Computed values

When the reaction CH3OH* + O* → CH3O* + OH* on Mo(321) is calculated with r²SCAN+rVV10//rev-vdW-DF2 (remark: not checked against measurements), the energy change of the surface reaction, each species adsorbed on its own is -1.02 eV.

When the dissociation of BHN(C(CH$_{3}$)(NCH$_{3}$))(CH$_{3}$)* into Me-amd* and BH* on Ru(10$\bar{1}$5) (Me-amd: N,N'-dimethylacetamidinate) is calculated with optB88-vdW//rev-vdW-DF2 (remark: not checked against measurements; a bond is so stretched that an adsorbate may be little more than its pieces), the energy change of the surface reaction, each species adsorbed on its own is -0.18 eV.